Simulation summary

When Ba$_2$TiO$_4$ in I4/mmm is calculated with r²SCAN, the distance between the nearest titanium and oxygen atoms is 1.97 Å and the distance between the nearest barium and oxygen atoms is 2.77 Å.